First-principles data

formula & symmetry & case & functional & remark & result \\
\hline
TiInNi$_2$O$_6$ & R3 & - & GGA-PBEsol & - & magnetic moment 0.30 μB/atom \\
Ba$_3$FeSb$_2$O$_6$ (10$\bar{1}$0) surface & P$\bar{3}$m1 & 15.0 Å film & r²SCAN & not the ground state; doubtful & near-E$_F$ spin polarization -42.56 % \\
Fe$_2$Ni & Pnma & - & GGA-PBEsol & - & cell volume per atom 10.8 Å^3/atom \\
tin sesquioxide & R$\bar{3}$ & two-dimensional (2D) nanosheet, 1 layer & SOGGA & - & E$_{vac}$ − E$_{CBM}$ 2.54 eV \\
MgSnGe$_2$O$_6$ & R3 & two-dimensional (2D) nanosheet, 3 layers & HISS & doubtful & E$_{vac}$ − E$_{CBM}$ 2.46 eV \\
K2Y2Si2SeS7 & P1 & - & GGA-PBEsol & doubtful & directionally averaged hole effective mass (harmonic mean) 0.901 mₑ \\
K$_2$NaBi & P6$_3$/mmc & - & PET-OMAD-S (machine-learned potential) & - & elastic tensor component C$_{44}$ 7.14 GPa; Poisson's ratio (Voigt–Reuss–Hill average) 0.225; longitudinal sound speed in the polycrystalline material 2.696 km/s; transverse elastic wave velocity in the polycrystal 1.606 km/s; Debye temperature from elastic constants 156.6 K \\
Hf$_3$Fe$_2$In$_3$ & P31m & In-site Cd, 1 in 9 & r²SCAN+SOC & - & density of electronic states g(E) within roughly 0.4 eV on either side of the Fermi level 0.710 states/eV per atom \\
NiAg2Cu3Ir & Cm & - & HSE & - & density of electronic states g(E) within roughly 0.4 eV on either side of the Fermi level 0.488 states/eV per atom; NiAg$_2$Cu$_4$–NiAg$_2$Ir$_4$ mixing energy (Cm endmembers as reference) 68.94 meV atom⁻¹ \\
NbPt$_4$Pd$_2$ (100) surface & C2/m & 8.7 Å film & GGA-PBEsol & - & surface energy per unit area 2.24 J/m2 \\
barium chromate & I4$_1$/amd & Ba-site Cs, 1 in 6 & r²SCAN & doubtful & total spin magnetic moment of the cell 1.001 Bohr magnetons; maximum local spin moment 0.122 Bohr magnetons \\
HfTa$_2$Nb$_2$C$_5$ & C2/m & neutral C vacancy defect (next to 1 Hf, 3 Nb and 2 Ta), 30-atom cell & r²SCAN & - & density of electronic states g(E) within roughly 0.4 eV on either side of the Fermi level 0.321 states/eV per atom \\
SrPt$_3$P & C2/m & - & HSE12 & - & density of electronic states g(E) within roughly 0.4 eV on either side of the Fermi level 0.301 states/eV per atom \\
MgPd6Ga8 & - & (10-11) film, about 12 Å thick (on the ordered crystal's own axes), with Al for the outermost Ga & HSEsol & - & calculated band-gap energy 0.00 eV \\
triclinic copper(II) tungstate & P$\bar{1}$ & Cu-site Ru, 1 in 4 & GGA-PBEsol & not the ground state; doubtful & substitutional energy -0.49 eV \\
silver gallium telluride (010) surface & P2$_1$/c & 12.2 Å film & HSE & - & E$_{vac}$ − E$_{CBM}$ 3.81 eV \\